First-principles data

Crystal  Space group  Case  Theory  Result
FePt4Ni4  I4/mmm  -  DFT-r2SCAN  DOS near EF (about ±0.2 eV) 0.620 states/eV per atom; spin polarisation in the vicinity of the Fermi level -47.87 %; highest spin moment of any atom 3.287 Bohr magnetons
beta-TiIr  Pm-3m  -  vdW-DF-cx  DOS near EF (about ±0.2 eV) 1.542 states/eV per atom; mean Fermi velocity ⟨vF⟩ 3.453 10⁵ m/s
Ag6SbPS6  R3  -  PET-OMAD-S (machine-learned potential)  average volume per atom 20.7 Å³ per atom
orthorhombic sodium aurate  Cmcm  uniaxial strain ∥ [010]: +3%  DFT-PBEsol  cell parameter a 3.547 Å; b 11.56 Å; lattice parameter c 5.855 Å; mass density 6.970 g/cm³; average nearest-neighbor distance 2.113 Å; minimum first-shell distance around Au 2.005 Å